Formula & Space group & System & Theory & Shortest He-N distance [Å] & Distance of He from the nearest ideal Zr site (a vacated one) [Å] \\
\hline
ZrN & Fm-3m & bound He–vacancy pair, with the vacancy on the Zr site,, He at a site neighboring 6 N & r²SCAN & 2.40 & 0.00 \\